DFT results

GGA-PBEsol run on rhombohedral Zn4BeS3Se2 (R3m, No. 160) finished: bulk modulus = 75 GPa